Computed values

With transition-state theory on r2SCAN+rVV10, we obtain for the ligand transfer F* + BF2Cl → Cl* + BF3, which hands Cl to a top Si atom (originally bonded to 3 O and 1 F) on α-cristobalite SiO2(101) with 4.9 F per nm² (1.63 nm² cell) (remark: this method missed its lab check on barriers) a common logarithm of the reaction frequency per free site in s⁻¹ at 150 °C, gas supplied at 1 Torr of -11.5, a common logarithm of the reaction frequency per free site in s⁻¹ at 250 °C, gas supplied at 1 Torr of -9.1, a common logarithm of the reaction frequency per free site in s⁻¹ at 350 °C, gas supplied at 1 Torr of -7.5, a log10 k_ads→TS (s⁻¹) at 150 °C, adsorbed state as reactant of -4.0, a log10 k_ads→TS (s⁻¹) at 250 °C, adsorbed state as reactant of -1.1 and a log10 k_ads→TS (s⁻¹) at 350 °C, adsorbed state as reactant of 0.8.